Calculated properties

reaction N2H4* → 2 NH2* on Ru(0001) precovered with 3.1 Me-amd per nm², 1.59 nm² cell, Me-amd: N,N'-dimethylacetamidinate by harmonic transition-state theory on rev-vdW-DF2 (remark: this method missed its lab check on clean surfaces' barriers; any barrier to entering the layer is left out) -> log10 γ (reaction probability per gas-phase collision with the surface, no blocking by the layer, 300 °C) -2.8